DFT results

| compound | case | functional | remark | electric quadrupole coupling constant C_Q of the O-17 nucleus [MHz] |
|---|---|---|---|---|
| a-InGaZnO4 at a low density of 5.24 g/cm³ | O atom (bonded to 3 In and 1 Ga at 1.83 to 2.61 Å), defect-free, melt-quenched sample 8 | LAK on r2SCAN geometries | such values missed their lab check; a learned potential made the glass | -2.49 |